First-principles data

| formula | space group | method | mean atomic volume [Å^3/atom] |
|---|---|---|---|
| hexagonal ZrWCrC (zirconium tungsten chromium carbide) | P-6m2 | BEEF-vdW | 13.8 |